DFT results

When MoP(101̄1)/YGe(010) is calculated with r2SCAN+rVV10, the work of separation is 3.24 J/m², the minimum atom–atom distance between film and substrate is 2.51 angstrom and the work function difference (MoP minus YGe) is 0.19 eV.
We ran r2SCAN+rVV10 with HSE06 band edges on Ag(111) on Ta3N5(110) (pseudobrookite structure) and found that its n-type Schottky barrier is 0.35 eV.
When Ba₂PdF₆(100)/ZnGa₂O₄(100) is calculated with r2SCAN+rVV10, the work of separation is 2.20 J/m², the minimum atom–atom distance between film and substrate is 1.95 angstrom and the interfacial dipole energy is -2.64 eV.
We ran r2SCAN+rVV10 with HSE06 band edges on InGaAs₂(112) [zincblende (110)] covered by Zr₃Al₃C₅(0001) (remark: this method failed a lab check: a barrier's change between two metals on one substrate) and found that its n-type Schottky barrier is 0.41 eV and its p-type Schottky barrier is 0.14 eV.
When a Ga₀.₂₅Al₀.₇₅Sb/Ga₀.₆₂₅Al₀.₃₇₅Sb heterostructure, pseudomorphic on GaSb(001) is calculated with HSE06+SOC, the conduction band offset ΔEc (positive if lower in Ga0.25Al0.75Sb) is -0.124 eV, the valence band offset ΔEv (positive if lower in Ga0.625Al0.375Sb) is -0.168 eV, the calculated energy gap of Ga0.25Al0.75Sb is 1.350 eV and the calculated energy gap of Ga0.625Al0.375Sb is 1.058 eV.
We ran r2SCAN+rVV10 on Zr(0001)/hexagonal BN(0001) and found that its minimum atom–atom distance between film and substrate is 2.38 angstrom and its interfacial dipole energy is 1.34 eV.
When largely disordered Sr₃Mo deposited on amorphous HfSiO₄, with 7 interfacial O atoms per nm² is calculated with r2SCAN (remark: a learned potential made the glass), the vacuum work function of the separated metal slab is 2.635 eV.
We ran r2SCAN+rVV10 with HSE06 band edges on a RuAl(110)/ScPO₄(100) stack and found that its n-type Schottky barrier is 2.19 eV.